A Si atom (bonded to 2 O at 1.64 to 1.65 Å and 2 Si at 2.33 to 2.35 Å; 3.9 Å from the defect's centre; 0.8 Å into the Si0.75Ge0.25 from the interface) at interstitial H (charge +1; 1.4 Å into the amorphous SiO2 from the interface) in a stack of SiO2 on Si0.75Ge0.25(001) strained to Si was studied in hybrid DFT (HSE06) (remark: one small model of the interface; the alloy is an ordered stand-in), where its IAO partial charge on Si in the ground state equals 1.06 e.

wurtzite AlN with Mg on 16.7% of the cation sites and Zr on 16.7% of the cation sites (stress-free, one quasi-random Al32Mg8Zr8N48 cell, single domain) was studied in DFT (PBEsol) (remark: not checked against measurements), where its elastic constant C$_{11}$ equals 286 GPa, its elastic constant C$_{12}$ equals 136 GPa, its elastic constant C$_{13}$ equals 119 GPa, its elastic constant C$_{33}$ equals 208 GPa and its elastic constant C$_{44}$ equals 90 GPa.

An isolated 1.82 nm thick (110) slab of nickel monoaluminide in Pm$\bar{3}$m, cubic (9-atomic-layer slab, ordered H adsorption on the top side at a coverage of 8.6 × 10¹⁴ atoms/cm²) was studied in RPBE on rescaled r2SCAN geometries (remark: not checked against measurements), where its E$_{ads}$ per H atom (vs. ½ H$_{2}$, negative = exothermic, ZPE excluded) equals -0.16 eV.

Within rev-vdW-DF2, surface decomposition of WBr3* to WBr2* + Br* on the Si termination of tetragonal-phase WSi2(112) (remark: this method missed its lab check) is found to have a transition-state energy relative to the adsorbed reactant of 0.18 eV.

Within a mean-field microkinetic model on rev-vdW-DF2 (worse than guessing on published processes), thermal ALD of ruthenium films on Ru(0001) from the diene complex Ru(dmbd)(CO)$_{3}$ with O$_{3}$ as the second reactant (doses: 10 Pa for 2 s then 100 Pa for 10 s, with 5 s purges, dmbd: 2,3-dimethylbutadiene) (remark: this model missed its lab check; the model has no sink for the precursor's carbon, so any that stays limits growth; self-limited growth) is found to have a net Ru loading per cycle at T = 300 °C of 3.4 atoms/nm² and a net Ru loading per cycle at T = 400 °C of 3.7 atoms/nm².

Within PW6B95-D3(BJ)//ωB97X-D3(BJ) (ωB97X-V for some structures), the gas-phase oxygen transfer Ru(PhEt) + N2O → RuO(PhEt) + N2 (PhEt: ethylbenzene) (remark: the same calculation in ωB97M-V missed its lab check on activation energies; a lower saddle may exist) is found to have a ΔH‡(298 K) relative to separated reactants on the singlet surface of -17.2 kJ/mol.

Within DFT (LDA), wurtzite AlN with 16.7% Zn and 16.7% Zr on the cation sublattice (unstressed single-domain crystal, disorder represented by a single Al$_{32}$Zn$_{8}$Zr$_{8}$N$_{48}$ quasirandom cell) (remark: not checked against measurements) is found to have an elastic constant C$_{11}$ of 311 GPa, an elastic constant C$_{12}$ of 149 GPa, an elastic constant C$_{13}$ of 131 GPa, an elastic constant C$_{33}$ of 254 GPa and an elastic constant C$_{44}$ of 89 GPa.

Within DFT (r2SCAN), Cl_O in amorphous In-Zn oxide (In:Zn = 2:1) (remark: a learned potential made the glass; not checked against measurements; the sites that gave a value needn't be typical) is found to have a σ(ΔE$_{rxn}$) over sites for filling V_O from ½Cl$_{2}$ (q = 0 → +1, E$_{F}$ = E$_{C}$) of 0.28 eV.

wurtzite AlN alloyed with Sc at 16.7% of cation sites, where Sc-containing and Sc-free basal cation planes alternate (supercell of Al$_{40}$Sc$_{8}$N$_{48}$, σ$_{ij}$ = 0 for all components) was studied in hybrid DFT (HSE06), where its longitudinal acoustic velocity along c (open circuit) equals 10.00 km/s.

Within scalar-relativistic ωB97M-V, a two-atom system of uncharged Ne and Ti in free space (lowest state identified, spin-unrestricted SCF) (remark: unlike r2SCAN's) is found to have a N↑ − N↓ at 0.125 Å separation of 0.00, a N↑ − N↓ at 0.15 Å separation of 0.00, a N↑ − N↓ at 1.8 Å separation of 2, a N↑ − N↓ at 2 Å separation of 2, a N↑ − N↓ at 2.2 Å separation of 2 and a N↑ − N↓ at 2.4 Å separation of 2.

SiH$_{2}$CH$_{3}$ on the Si-terminated (111) surface of C54-phase TiSi$_{2}$ was studied in rev-vdW-DF2 (remark: this method missed its lab check), where its formation energy w.r.t. CH$_{4}$(g) + SiH$_{4}$(g) + H$_{2}$(g) equals -0.29 eV.

HBr/Si(100)-(2×1)-H (one H bonded to each dimer atom) (adsorbed without dissociation, 0.85/nm²) was studied in r2SCAN+rVV10 (remark: not checked against measurements), where its adsorbate binding energy E$_{b}$ (more negative = stronger binding) equals -0.17 eV.